LDA predicts that the 16-formula-unit anatase TiO₂ cell containing 1 substitutional Sr_Ti and 2 interstitial H_i (stress-free C2 structure, lowest-energy arrangement identified, parent anatase axes, a ≤ b) (remark: the same calculation in r2SCAN+rVV10 missed its lab check) has an ω_soft (E ∥ a) of 260 1/cm, a frequency of the b-polarised soft phonon of 260 1/cm, a c-axis soft-mode frequency of 331 1/cm, a fraction of the a-axis ionic permittivity due to the soft mode of 0.22, a fractional soft-mode contribution to ε_ion along b of 0.22 and a Δε_soft/ε_ion along c of 0.10.
GGA-PBEsol predicts that anatase TiO2 with 1 Sc for Ti and 1 F for O in 16 formula units (lowest arrangement found, stress-free, space group Pmm2, the ideal anatase cell's axes a ≤ b) (remark: the same calculation in r2SCAN+rVV10 missed its lab check) has an ω_soft (E ∥ a) of 236 1/cm, a frequency of the b-polarised soft phonon of 93 1/cm, a c-axis soft-mode frequency of 312 1/cm, a fraction of the a-axis ionic permittivity due to the soft mode of 0.58, a fractional soft-mode contribution to ε_ion along b of 0.10 and a Δε_soft/ε_ion along c of 0.41.
r2SCAN+rVV10 predicts that rutile-structured TiO₂ with 1 beryllium substituted for titanium and 1 missing oxygen atom per 16 formula units (most stable of the configurations tested, unstressed P1 structure, axes as in ideal rutile with a ≤ b) (remark: this method missed its lab check; the rutile cell is partly reconstructed; the rutile cell can't hold a distortion that may lower it; the cell is polar, so this may be a frozen ferroelectric's response; undoped rutile TiO2 comes out much too soft) has an ω_soft (E ∥ a) of 77 1/cm, a frequency of the b-polarised soft phonon of 77 1/cm, a c-axis soft-mode frequency of 69 1/cm, a fraction of the a-axis ionic permittivity due to the soft mode of 0.16, a fractional soft-mode contribution to ε_ion along b of 0.16 and a Δε_soft/ε_ion along c of 0.48.
r2SCAN+rVV10 predicts that the layered Ruddlesden-Popper perovskite Sr₃Ti₂O₇ ((001) film at -2% biaxial strain, space group Ccce, the ideal Ruddlesden-Popper cell's axes a ≤ b) (remark: this method missed its lab check; r2SCAN+rVV10 missed a lab check of how strain shifts anatase's soft mode) has an ω_soft (E ∥ a) of 169 1/cm, a frequency of the b-polarised soft phonon of 169 1/cm, a c-axis soft-mode frequency of 202 1/cm, a fraction of the a-axis ionic permittivity due to the soft mode of 0.21, a fractional soft-mode contribution to ε_ion along b of 0.21 and a Δε_soft/ε_ion along c of 0.39.
r2SCAN+rVV10 gives a (111)-oriented SrTiO₃/SrZrO₃ perovskite superlattice (alternating 3 and 1 cation layers, zero stress, space group P-1, pseudocubic axes with a ≤ b ≤ c) (remark: this method missed its lab check; omits the quantum motion that keeps real SrTiO3 non-polar) an ω_soft (E ∥ a) of 91 1/cm, a frequency of the b-polarised soft phonon of 67 1/cm, a c-axis soft-mode frequency of 67 1/cm, a fraction of the a-axis ionic permittivity due to the soft mode of 0.74, a fractional soft-mode contribution to ε_ion along b of 0.80 and a Δε_soft/ε_ion along c of 0.42.
LDA predicts that rutile TiO2 ((110) film at +2% biaxial strain, space group Ima2, the ideal rutile cell's axes a ≤ b) (remark: the same calculation in r2SCAN+rVV10 missed its lab check; functionals disagree on how polar it is; the cell is polar, so this may be a frozen ferroelectric's response; r2SCAN+rVV10 missed a lab check of how strain shifts anatase's soft mode; undoped rutile TiO2 comes out much too soft) has an ω_soft (E ∥ a) of 85 1/cm, a frequency of the b-polarised soft phonon of 85 1/cm, a c-axis soft-mode frequency of 20 1/cm, a fraction of the a-axis ionic permittivity due to the soft mode of 0.41, a fractional soft-mode contribution to ε_ion along b of 0.41 and a Δε_soft/ε_ion along c of 0.53.
GGA-PBEsol gives CaTiO₃ (perovskite, 8 f.u. cell, 5 Zr in place of Ti) (single SQS, zero stress, space group P1, pseudocubic axes with a ≤ b ≤ c) (remark: the same calculation in r2SCAN+rVV10 missed its lab check; the cell is polar, so this may be a frozen ferroelectric's response) an ω_soft (E ∥ a) of 193 1/cm, a frequency of the b-polarised soft phonon of 73 1/cm, a c-axis soft-mode frequency of 176 1/cm, a fraction of the a-axis ionic permittivity due to the soft mode of 0.32, a fractional soft-mode contribution to ε_ion along b of 0.30 and a Δε_soft/ε_ion along c of 0.12.
LDA predicts that (Ca, Ta) co-doped rutile TiO₂ with 1 Ca and 2 Ta on Ti sites in 16 formula units (most stable of the configurations tested, unstressed P1 structure, axes as in ideal rutile with a ≤ b) (remark: the same calculation in r2SCAN+rVV10 missed its lab check; the rutile cell can't hold a distortion that may lower it; functionals disagree on how polar it is; the cell is polar, so this may be a frozen ferroelectric's response; undoped rutile TiO2 comes out much too soft) has an ω_soft (E ∥ a) of 39 1/cm, a frequency of the b-polarised soft phonon of 39 1/cm, a c-axis soft-mode frequency of 70 1/cm, a fraction of the a-axis ionic permittivity due to the soft mode of 0.46, a fractional soft-mode contribution to ε_ion along b of 0.42 and a Δε_soft/ε_ion along c of 0.13.